Simulation summary

## cleavage of free TaF(OH)⁺ into TaF and OH with the charge remaining on TaF
ωB97M-V//ωB97X-D3(BJ) results
remark: not checked against measurements
dissociation energy at 0 K: 5.77 eV

## splitting of a free WFCl molecule into neutral WCl and F fragments
r2SCAN-D4//ωB97X-D3(BJ) results
remark: not checked against measurements; includes a large, rough spin-orbit shift; a ground state's spin is unsure
bond dissociation energy at 0 K: 5.66 eV

## body-centered cubic Ta, substitutional tungsten dopant (W_Ta)
RPBE results
remark: the same calculation in PBEsol missed its lab check
isotropic principal value of the elastic dipole (positive if it expands the crystal): -3.1 eV

## amorphous gallium-zinc oxide (2:1 Ga:Zn), O atom (bonded to 3 Ga; 3.98 Å from the defect) at an O vacancy (charge 0; the missing O was bonded to 3 Ga; nearest metals Ga at 1.4 Å, Ga at 1.6 Å, Ga at 2.3 Å, Zn at 3.2 Å and Ga at 3.3 Å)
DFT-r2SCAN results
remark: not checked against measurements; a learned potential made the glass; with the core hole its sign may differ
initial-state O 1s binding-energy shift (relative to its element's mean in the defect-free film): 0.86 eV
initial-state O 1s binding-energy shift (relative to the same atom without the defect): 0.44 eV